First-principles data

When In incorporated on the C sublattice (In_C) in 4H-SiC (4H phase, h site of the C sublattice, +2 charge state, spin moment 3 μB) is calculated with r2SCAN + T-matrix (remark: not checked against measurements; the defect's scattering is probably a little low; a charged defect's resonance can depend on the cell's size; leaves out scattering by the defect's spin or reorientation), the ν_res, lowest resonant scattering frequency of phonons, sharp or broad, from phase shifts is 3.0 THz.
When Na incorporated on the Al sublattice (Na_Al) in AlSb (in the q = -2 charge state) is calculated with PBEsol (partly with r2SCAN force constants) + T-matrix (remark: not checked against measurements; the defect's scattering is probably a little low; a charged defect's resonance can depend on the cell's size; rough, as an atom is too loosely held to be harmonic), the ν_res, lowest resonant scattering frequency of phonons, sharp or broad, from phase shifts is 0.78 THz.
When Pd incorporated on the In sublattice (Pd_In) in bixbyite In2O3 in Ia-3, no. 206 (In(S6) site, q = +1) is calculated with r2SCAN + T-matrix (remark: not checked against measurements; the defect's scattering is probably a little low; a charged defect's resonance can depend on the cell's size), the ν_res, lowest resonant scattering frequency of phonons, sharp or broad, from phase shifts is 4.0 THz.
We ran r2SCAN + T-matrix on a substitutional Ru dopant (Ru_C) in C in Fd-3m, no. 227 (net charge: +1, unpaired electrons: 1) (remark: not checked against measurements; leaves out scattering by the defect's spin or reorientation; rough, as its electronic state depends on the k-points; sensitive to a small gap between the defect's levels) and found that its ν_res, lowest resonant scattering frequency of phonons, sharp or broad, from phase shifts is 5.7 THz.